Computed values

LAK gives C15 ZrCr2 [Fd-3m] (remark: in the listed cell's axes, as a mean over any domains of the calculated I4_122 structure) an elastic stiffness constant C11 of 154 GPa, an elastic stiffness constant C12 of 46.1 GPa, an elastic stiffness constant C13 of 46.1 GPa, an elastic stiffness constant C33 of 154 GPa, an elastic stiffness constant C44 of 56.0 GPa and an elastic stiffness constant C66 of 56.0 GPa.